Within HSE06, the Ag_{Si} defect in silicon (in its lowest form at each charge) (remark: the spin is unsure) is found to have a (+1/0) charge transition level above the VBM at -1.5% hydrostatic volume change of 0.297 eV, a (+1/0) charge transition level above the VBM at +1.5% hydrostatic volume change of 0.299 eV, a charge transition level ε(+1/0) relative to the VBM at -2% biaxial strain in the (001) plane, most favorable defect orientation of 0.029 eV, a charge transition level ε(+1/0) relative to the VBM at +2% biaxial strain in the (001) plane, most favorable defect orientation of 0.099 eV and a Fermi level above EV at which the stable charge state changes between +1 and 0, for the lowest-energy defect orientation at -1% strain under uniaxial stress along [110] of 0.289 eV.
Zn/Ta co-substituted wurtzite GaN with cation-site fractions of 16.7% Zn and 8.33% Ta (stress-free, one quasi-random Ga36Zn8Ta4N48 cell) was studied in r2SCAN (remark: not checked against measurements), where its a-axis lattice parameter equals 3.222 Å and its unit-cell parameter c equals 5.216 Å.
Within HSE06-D3//r2SCAN+rVV10, CHF3 on β-Si3N4(0001) with surface coverages of 6.0 NH2/nm² and 6.0 NH/nm² (coverage 0.67 per nm², intact) (remark: not checked against measurements) is found to have an adsorption energy (negative if bound) of -0.39 eV.
Within HSE06 ΔSCF on r2SCAN geometries, an O atom (of a hydroxyl; neighbours In at 2.08 Å (which has 4 O), In at 2.15 Å (6 O); H at 0.985 Å; 0.98 Å from the defect) at interstitial H (charge +1; as a hydroxyl; nearest metals Ga at 2.4 Å, In at 2.4 Å, In at 2.7 Å, Zn at 2.8 Å and Zn at 3.0 Å) in amorphous In-Ga-Zn oxide (In:Ga:Zn = 2:1:2) (remark: a learned potential made the glass; without the cell's charged background, about 0.2 eV higher per unit of positive charge) is found to have an O 1s core-level binding energy shift relative to the O average in the defect-free film of 1.12 eV.
Within r2SCAN+rVV10//rev-vdW-DF2, the reaction SiIN(C(CH3)(NCH3))(CH3)* → Me-amd* + SiI* on Si-terminated NiSi2(111) (Me-amd: N,N'-dimethylacetamidinate) (remark: the same calculation in rev-vdW-DF2 missed its lab check; a lower path, on which other bonds change too, may exist) is found to have a transition-state energy relative to the adsorbed reactant of 1.00 eV.
Within PBEsol on r2SCAN+rVV10 geometries, a Pca2_1 Hf0.5Zr0.5O2 (101) slab in vacuum (8 cation layers) (polar axis c, Hf and Zr in alternate planes, with 1 × (O replaced by NH) on each face per 37 Å² cell) (remark: not checked against measurements) is found to have an E(parent bulk) − E(monoclinic P21/c bulk) of 55.2 meV per cation.
Within DD-RSH-CAM, the Cl_{i} defect in wurtzite cadmium(II) sulfide [P63mc, no. 186] (remark: a lower state may be missing; this method missed its lab check) is found to have a (+/-) defect level above the top of the valence band of 1.46 eV and a (+/-) defect level below the bottom of the conduction band of 1.35 eV.
Within optB88-vdW//r2SCAN+rVV10, the reaction [C6H6N]* + Ru(C6H6)(chd) → [C6H6N]Ru(C6H6)* + chd (Ru(C6H6)(chd) = (benzene)(1,3-cyclohexadiene)ruthenium) at a full inhibitor layer of aniline (bound by aniline → C6H6N* + ½ H2; 4.5 per nm²), less one molecule per cell, on bare TiN(100) (1.78 nm² cell) (remark: not checked against measurements; an unconfirmed saddle; its electronic state is in doubt) is found to have a ΔE‡ relative to the separated reactants of 1.54 eV and a reaction barrier from the adsorbed state of 2.40 eV.
Within r2SCAN+rVV10//rev-vdW-DF2, the reaction Ir(acac)3* → Ir(acac)2* + acac* on Ir(111) precovered with 3.7 NH per nm² (1.61 nm² cell, acac: acetylacetonate) (remark: the same calculation in rev-vdW-DF2 missed its lab check on clean surfaces' barriers; the search may have missed a lower arrangement of the layer) is found to have a transition-state energy relative to the adsorbed reactant of 1.04 eV and a transition-state energy relative to the gas-phase reactant of -0.43 eV.
the Si adatom on Si/Ti-terminated C54 TiSi2(100) (ideal cut, with a the shortest axis and c the longest) was studied in RPBE + transition-state theory with r2SCAN vibrations (remark: the same calculation in r2SCAN missed its lab check on pure metals' adatoms; a lower path may exist; this ideal face wouldn't be stable in equilibrium; the path runs obliquely to this direction), where its log10 D_defect (cm²/s) at 300 °C, ∥ [0-11] equals -11.7.
Within HSE06 at r2SCAN's lattice, the Ga_{In}-O_{i} complex in bixbyite indium sesquioxide [Ia-3, no. 206] (charge +2, C1 symmetry) is found to have a ⟨d(O–O)⟩ over 2 O neighbors of the defect O of 1.409 Å.
Sb on N's site in wurtzite GaN [P63mc] (net spin 2 μB at charge +2 and 1 μB at charge +1) was studied in r2SCAN (remark: the spin is unsure; such values missed their lab check), where its Franck–Condon relaxation energy in charge state +2 after a vertical transition from charge state +1 equals 0.37 eV, its S (q = +2, from the q = +1 geometry) equals 9.5, its accepting-mode phonon energy ħΩ for charge state +2, along the +2/+1 configuration coordinate equals 29 meV, its Franck–Condon relaxation energy in charge state +1 after a vertical transition from charge state +2 equals 0.44 eV, its S (q = +1, from the q = +2 geometry) equals 10 and its accepting-mode phonon energy ħΩ for charge state +1, along the +2/+1 configuration coordinate equals 33 meV.
interstitial H in amorphous In-Ga-Zn oxide (In:Ga:Zn = 2:1:1) (171-atom sample no. 1) was studied in HSE06 + transition-state theory with r2SCAN prefactors (remark: a learned potential made the glass; the activation energy is too high, to judge by measurements), where its activation energy of the defect diffusion coefficient, charge +1, 100–400 °C equals 1.10 eV and its log10 of the diffusion pre-exponential factor D0 in cm²/s, charge state +1, 100 to 400 °C equals -1.1.
Within HSE06, the B_{Si}-P_{Si} complex in α-quartz silicon dioxide (charge -1, spin 1/2, about C1 symmetry, nucleus: O with 1 P at 1.61 Å and 1 Si at 1.62 Å, 1.61 Å from the atom with the most spin, the higher in isotropic coupling's size of 2 such) (remark: this charge is never the stable one) is found to have a spin-up minus spin-down p occupation in the atom's PAW sphere of 0.018 electrons.
Al4Ca [I4/mmm, no. 139] ((110) top surface, current in that plane and perpendicular to [1-10], single crystal with fully diffuse surfaces) was studied in r2SCAN + a Boltzmann size-effect model (remark: not checked against measurements; its bulk resistivity comes from a calculation that missed its lab check), where its 295 K resistivity of a square nanowire, 5 nm × 5 nm cross-section equals 147 micro-ohm cm, its 295 K resistivity of a square nanowire, 10 nm × 10 nm cross-section equals 96.7 micro-ohm cm and its 295 K resistivity of a square nanowire, 20 nm × 20 nm cross-section equals 71.4 micro-ohm cm.
the gas-phase reaction Ir(Me-amd)(C2H4)2 + H2 → IrH(C2H4)2 + HMe-amd (Me-amd: N,N'-dimethylacetamidinato) was studied in ωB97M(2)//PBE0-D3(BJ) (remark: not checked against measurements), where its reaction enthalpy at 298 K equals 130.0 kJ mol⁻¹.
Within r2SCAN, the C_{Ge}-F_{i} complex in germanium (at the measured lattice, charge +1, atom: Ge with 1 F at 1.88 Å, 1 C at 2.03 Å and 2 Ge at 2.49 Å, 1.9 Å from the defect) is found to have a Ge Bader charge q (ground state) of 0.77 e and a Δq_Bader(Ge) relative to the pristine bulk of 0.77 e.
Substitutional Er in diamond (C) was studied in r2SCAN, where its distance between Er and its nearest neighbor C in the +2 charge state equals 1.91 Å, its distance of the Er atom from the lattice site, charge +2 equals 0.34 Å, its distance between Er and its nearest neighbor C in the +1 charge state equals 1.90 Å, its distance of the Er atom from the lattice site, charge +1 equals 0.42 Å, its distance between Er and its nearest neighbor C in the 0 charge state equals 1.92 Å and its distance of the Er atom from the lattice site, charge 0 equals 0.31 Å.
Within ωB97M(2)//PBE0-D3(BJ), the gas-phase reaction PH2(OMe) → PH + MeOH (remark: not checked against measurements) is found to have a reaction enthalpy at 298 K of 223.2 kJ mol⁻¹.
polar orthorhombic (Pca21) Hf0.5Zr0.5O2 with Sr on 3.12% of the cation sites and compensating vacancies on 1.56% of the O sites ((111) film at 0% biaxial strain, one quasi-random Zr16Hf15SrO63 cell, single domain, axis 1 the long one and 3 along the polarization as counted from fluorite) was studied in r2SCAN (remark: not checked against measurements), where its piezoelectric strain coefficient d33,f of a clamped thin film, normal to the film plane equals -2.87 pm/V.
the cleavage by aqueous HF of the P–O bond in the PSG cluster model PO(OH)2-OSi(OH)3 (3 further explicit waters, etchant at 1 mol/L, associative path) was studied in PBE0-D3(BJ)/SMD//B3LYP-D4 (remark: this method missed its lab check), where its ΔG‡ at 25 °C (maximum rise in G from the reactants or any prior minimum) equals 113.0 kJ mol⁻¹ and its lg(k/s⁻¹) per bond from Eyring theory at 25 °C and c(etchant) = 1 mol/L equals -7.0.
Within r2SCAN, Sr-doped polar orthorhombic ZrO2 (Pca2₁) with Sr on 3.12% of cation sites and charge-compensating vacancies on 1.56% of O sites (clamped to the polar phase's (111) plane at -3% biaxial strain, in its own lowest orientation, one quasi-random Zr31SrO63 cell) (remark: not checked against measurements) is found to have a total energy difference with respect to the Pca2_1 ferroelectric film of -0.4 meV per formula unit.
Gd-substituted wurtzite GaN (8.33% cation-site substitution) (stress-free, one quasi-random Ga44Gd4N48 cell) was studied in LDA (remark: not checked against measurements), where its a-axis lattice parameter equals 3.209 Å and its unit-cell parameter c equals 5.181 Å.
Within r2SCAN-D4//ωB97X-D3(BJ), the fragmentation of an isolated Ir(CO)(NO) molecule into Ir(CO)⁻ and NO upon electron attachment (remark: not checked against measurements) is found to have a thermochemical reaction threshold ΔE(0 K) of 1.75 eV.
Within CCSD(T)//ωB97X-D3(BJ), gaseous BHEt2 (name: diethylborane) is found to have a VIE of 10.66 eV and an adiabatic ionization energy (AIE) of 9.69 eV.
the gas-phase reaction Zr(OMe)3(OiPr) → ZrH(OMe)3 + Me2CO was studied in PBE0-D3(BJ)//ωB97M-V (remark: not checked against measurements; the saddle lies below the separated products), where its Δ‡H at 298 K (one step) equals 182.9 kJ mol⁻¹.
Interstitial Sn diffusion in 4H-silicon carbide [P63mc, no. 186] (path: the lowest for long-range travel within one plane, charge +2) was studied in r2SCAN (remark: a rival form or path lies close; not checked against measurements), where its diffusion barrier at -1.5% volume change under isotropic (hydrostatic) strain equals 3.690 eV, its diffusion barrier at +1.5% volume change under isotropic (hydrostatic) strain equals 3.592 eV, its diffusion barrier at -2% equibiaxial strain in the (001) plane equals 3.974 eV, its diffusion barrier at +2% equibiaxial strain in the (001) plane equals 3.229 eV, its migration energy at -1% strain under uniaxial stress along [100], most favorable orientation equals 3.619 eV and its migration energy at +1% strain under uniaxial stress along [100], most favorable orientation equals 3.502 eV.
An O atom (bonded to 1 In, 1 Ga and 2 Zn at 1.88 to 2.24 Å) in amorphous In-Ga-Zn oxide (In:Ga:Zn = 2:2:1) (defect-free, quenched sample 5) was studied in r2SCAN (remark: such values missed their lab check; a learned potential made the glass), where its ¹⁷O NMR quadrupolar coupling parameter C_Q equals 4.12 MHz and its EFG asymmetry parameter η equals 0.54.
Within scalar-relativistic CCSD(T), an isolated system of one neutral calcium atom and one neutral cobalt atom (lowest electronic state found, head-on collision, by centre-of-mass energy) (remark: not checked against measurements) is found to have an internuclear separation at closest approach for E = 10 eV of 1.346 Å, an internuclear separation at closest approach for E = 30 eV of 1.138 Å, an internuclear separation at closest approach for E = 100 eV of 0.895 Å, an internuclear separation at closest approach for E = 300 eV of 0.694 Å, an internuclear separation at closest approach for E = 1000 eV of 0.503 Å and an internuclear separation at closest approach for E = 3000 eV of 0.3361 Å.
A surface Si atom (bonded to 4 Ni and Si, and to S of the adsorbate; level with the adsorbate-free surface's top heavy atom) beside intact adsorbed thiophene on pristine (010) facet of Pnma NiSi (smallest lattice constant b) (coverage 0.89 per nm²) was studied in RPBE ΔSCF on r2SCAN+rVV10 geometries (remark: its lab check passed, but had no case like this; the thin slab distorts; the surface is metastable, as it has a lower form), where its Si 2p3/2 BE (vs. EF, one-point calibration to experiment) equals 99.66 eV and its XPS chemical shift of Si 2p3/2 from the substrate component equals -0.01 eV.
the reaction Rh(cod)(Cp)* → Rh(cyclo[CH2CH2CHCHCH2CHCHCH])(Cp)* + H* on Rh(111) precovered with 5.1 O per nm² (1.57 nm² cell, cod: 1,5-cyclooctadiene) was studied in harmonic transition-state theory on rev-vdW-DF2 (remark: this method missed its lab check on clean surfaces' barriers; may be too fast, as any rise to the separated fragments isn't counted), where its log10(kf/s⁻¹) at 200 °C equals 7.2, its log10(kf/s⁻¹) at 300 °C equals 8.4 and its log10(kf/s⁻¹) at 400 °C equals 9.2.
Within optB88-vdW//rev-vdW-DF2, the cyclic adsorbate cyclo[CCCH(O)CHCHCH] on a Ru(10-11) slab (remark: the same calculation in rev-vdW-DF2 missed its lab check) is found to have a ΔEf (vs. H2O(g), CH4(g), H2(g)) of 5.58 eV.